optB88-vdW//rev-vdW-DF2 gives the reaction Rh(cyclo[CCHCHCHCH])(CO)2* → Rh(CO)2* + cyclo[CCHCHCHCH]* on Rh(100) (remark: the same calculation in rev-vdW-DF2 missed its lab check; an adsorbate's ring lies on the surface, and has nearly left its metal) an activation barrier from the adsorbed reactant of 0.65 eV.
rev-vdW-DF2 predicts that the reaction Ru(Me-amd)2(CO)2* → Ru(Me-amd)2(CO)* + CO* on Ru(0001) precovered with 1.3 Me-amd per nm² (1.59 nm² cell, Me-amd: N,N'-dimethylacetamidinate) (remark: this method missed its lab check on clean surfaces' barriers; the search may have missed a lower arrangement of the layer) has an activation barrier from the adsorbed reactant of 0.22 eV and an energy of the transition state relative to the gas-phase reactant of -4.04 eV.
r2SCAN+rVV10//rev-vdW-DF2 gives CH<sub>3</sub>CH<sub>2</sub>I* → C<sub>2</sub>H<sub>5</sub>* + I* on Mo(110) precovered with 1.8 CH<sub>2</sub>CHCHCH<sub>2</sub>/nm² (simulation cell of 1.12 nm² in the surface plane) (remark: the same calculation in rev-vdW-DF2 missed its lab check on clean surfaces' barriers; the layer has a lower arrangement that the search missed; the saddle is mainly another motion than the bond's breaking; further bonds break past the saddle) an activation barrier from the adsorbed reactant of 0.17 eV, a reverse activation barrier from the separately adsorbed products of 2.54 eV and an energy of the transition state less that on the clean surface, both relative to the gas of 0.12 eV.
rev-vdW-DF2 gives the reaction acac* → CH3CCHC(CH3)O* + O* on Al/Cu-terminated η2-CuAl(001) (axes b < c < a) (acac: acetylacetonate) (remark: this method missed its lab check) an activation barrier from the adsorbed reactant of 0.29 eV.